According to DFT (PBEsol), an isolated sheet of CdGeCl<sub>6</sub> has an E<sub>f</sub> of -0.93 eV/atom.
According to DFT (PBE), the Li-Ni-Ga compound Li<sub>2</sub>Ni<sub>3</sub>Ga [R-3m] ((10-10)-plane biaxial strain: +2%) has a DOS within ~0.2 eV of E<sub>F</sub> of 0.622 states/eV per atom.
According to PBE+SOC, ordered Mg<sub>0.5</sub>Cd<sub>0.5</sub>Te [P3m1] ((0001) plane strained biaxially by +1.5%, remaining dimensions unchanged) has a theoretical bandgap energy of 1.16 eV.
At the r2SCAN meta-GGA level, OsRuB4 [Pmm2] shows a DOS within ~0.2 eV of E<sub>F</sub> of 0.190 states/eV per atom.
At the DFT (PBEsol) level, ordered Sn<sub>0.2</sub>Si<sub>0.8</sub>C [R3m] ((10-10)-plane biaxial strain: +1.5%) shows a c of 39.80 angstrom, a calculated density of 4.139 g/cm³, an avg. NN distance r<sub>NN</sub> of 1.921 angstrom, a shortest C nearest-neighbour distance of 1.870 angstrom, a first-shell C bond distance (max.) of 2.066 angstrom and a strain along the (10-10) plane normal of -0.559 %.
According to rev-vdW-DF2, Li<sub>2</sub>HCl [R-3m] (uniaxial strain ∥ [1-100]: +1%) has a theoretical smallest valence-to-conduction band gap at the same k-point of 4.093 eV.
At the MACE-MPA-0 (machine-learned potential) level, ordered Hf<sub>0.25</sub>Ti<sub>0.75</sub>Si [Pmmm] (uniaxial strain ∥ [001]: -0.75%) shows a volume per atom of 15.2 Å^3/atom.
According to DFT (PBEsol), NbWHf2Ge8 [#47] (with the lattice vectors of NbWMo2Ge8) has a DOS within ~0.4 eV of E<sub>F</sub> of 0.387 states/eV per atom.